Computed values

[PET-OMat-S (machine-learned potential)] MgYAlSn2 (P3m1): bulk modulus = 50 GPa
[DFT (PBEsol)] Ta2CO (#156): bulk modulus = 222 GPa
[PET-OMat-S (machine-learned potential)] AgAlSn (F-43m): bulk modulus = 64 GPa
[MACE-MPA-0+D3(BJ) (machine-learned potential)] Sr3ZnN2O (#123): bulk modulus = 72 GPa
[BEEF-vdW] HfTi2AlB (#123): bulk modulus = 130 GPa
[r2SCAN meta-GGA] Hf3C2N (#164): bulk modulus = 256 GPa
[HSE06 hybrid DFT] MgPd3Cu2 (#164): bulk modulus = 131 GPa
[HSE06 hybrid DFT] MgAg2Cu (#139): bulk modulus = 82 GPa